[Co(NH3)(H2O)5]2+ cation in aqueous media, six-coordinate octahedral, total spin 3/2
functional: ωB97M-V/SMD//B3LYP-D4 with no outer waters
Wiberg index of the cobalt–ammine bond: 0.23
smallest WBI between Co and a coordinated water molecule: 0.15
maximum Co–OH₂ Wiberg bond index: 0.16

monocation [Co(NH3)2(OH)(H2O)3]⁺ in water solution, six-coordinate octahedral, total spin 3/2
functional: ωB97M-V/SMD//B3LYP-D4 with no outer waters
Wiberg index of the cobalt–ammine bond: 0.20
Wiberg bond order of the Co–hydroxide bond: 0.33
Co–OH2 Wiberg bond index: 0.12